compound, case, theory, remark, result
"germanium-doped ZrO2 in the polar Pca2_1 phase, Ge on 6.25% of cation sites", "Zr30Ge2O64 SQS supercell, one configuration, matched to the polar phase's (111) plane at +1% biaxial strain, own lowest-energy orientation", r2SCAN+rVV10, -, effective coordination number of Ge 5.5; average bond distance of Ge to its bonded neighbors 1.917 Å; effective coordination number of Zr 6.4; average bond distance of Zr to its bonded neighbors 2.136 Å; effective coordination number of O 3.2; average bond distance of O to its bonded neighbors 2.116 Å
"NH2/OH/NH-terminated amorphous Si2N2O (1.7, 3.4 and 3.4 groups/nm², respectively)", "reaction N-H* + Si2H6 → N-SiH3* + SiH4, 1.18 nm² supercell", r2SCAN+rVV10, its edge-sharing tetrahedra may be unusually reactive; one patch of a glass that a learned potential made; the slab has a lower form, d(Si–N) of the new bond in the product 1.73 Å